First-principles data

compound  system  theory  remark  binding energy of the complex (energy released on pairing) for Sr(Hf)⁰ + Fᵢ⁻¹ ⇌ (Sr(Hf)–Fᵢ)⁻¹ [eV]
m-hafnium oxide  fluorine–strontium defect pair (Fᵢ–Sr(Hf))  DFT-r2SCAN  Sr_Hf–F_i(-1) can rearrange into a lower defect; the host may rearrange around Sr_Hf–F_i(-1); Sr_Hf–F_i can rearrange into a lower defect; the host may rearrange around Sr_Hf(0); F_i can rearrange into a lower defect  2.37